Calculated properties

Ti3Ta2C4 (space group P-3m1) / r2SCAN / lowest principal value of ρ$_e$-ph at 300 K from the r2SCAN functional: 17.87 uOhm cm / r2SCAN electrical resistivity anisotropy ratio (max/min): 1.09 / phonon-limited resistivity at 77 K from the Ziman formula (r2SCAN): 1.32 uOhm cm / temperature coefficient of the phonon-limited resistivity at 300 K in r2SCAN: 0.495 % per K / electron momentum relaxation time at 300 K (Drude model): 18.7 fs / r2SCAN plasma frequency: 3.78 eV
monoclinic Zr$_5$NbC$_6$ (space group #12) / r2SCAN / lowest principal value of ρ$_e$-ph at 300 K from the r2SCAN functional: 19.49 uOhm cm
monoclinic Sr$_2$AgAl$_3$ (space group #8) / r2SCAN / lowest principal value of ρ$_e$-ph at 300 K from the r2SCAN functional: 33.71 uOhm cm
HgPb4 (space group R-3m) / r2SCAN / lowest principal value of ρ$_e$-ph at 300 K from the r2SCAN functional: 38.59 uOhm cm
Zr2SnC MAX phase (space group P63/mmc) / r2SCAN / lowest principal value of ρ$_e$-ph at 300 K from the r2SCAN functional: 14.13 uOhm cm
monoclinic ScHf$_5$N$_5$ (space group #12) / r2SCAN / lowest principal value of ρ$_e$-ph at 300 K from the r2SCAN functional: 30.04 uOhm cm
Y2Rh9B6 (space group P6/mmm) / r2SCAN / lowest principal value of ρ$_e$-ph at 300 K from the r2SCAN functional: 10.55 uOhm cm / r2SCAN electrical resistivity anisotropy ratio (max/min): 1.17 / phonon-limited resistivity at 77 K from the Ziman formula (r2SCAN): 1.56 uOhm cm / temperature coefficient of the phonon-limited resistivity at 300 K in r2SCAN: 0.407 % per K / τ$_{Drude}$ (300 K, r2SCAN): 32.8 fs / r2SCAN plasma frequency: 3.57 eV
tetragonal NiPdGe (space group #129) / r2SCAN / lowest principal value of ρ$_e$-ph at 300 K from the r2SCAN functional: 11.38 uOhm cm / r2SCAN electrical resistivity anisotropy ratio (max/min): 1.07 / phonon-limited resistivity at 77 K from the Ziman formula (r2SCAN): 2.13 uOhm cm / temperature coefficient of the phonon-limited resistivity at 300 K in r2SCAN: 0.354 % per K / τ$_{Drude}$ (300 K, r2SCAN): 35.4 fs / r2SCAN plasma frequency: 3.45 eV